{"formula": "LaIrGa₂", "sg": "Cmcm", "xc": "BEEF-vdW", "volume per atom [Å3/atom]": 21.4}
{"formula": "Fe₂PtMnNi₄", "sg": "P4/mmm", "xc": "HSE06", "remark": "doubtful: it includes the strain energy of another functional's geometry", "enthalpy of formation [eV atom⁻¹]": -0.20}
{"formula": "MnNi₂Co", "sg": "I4/mmm", "xc": "MEAM (force field)", "volume per atom [Å3/atom]": 11.3}
{"formula": "TaMnCoAl", "sg": "F-43m", "case": "biaxially strained by +2.4% in the (110) plane, cell otherwise fixed", "xc": "r²SCAN", "calculated Eg [eV]": 0.30}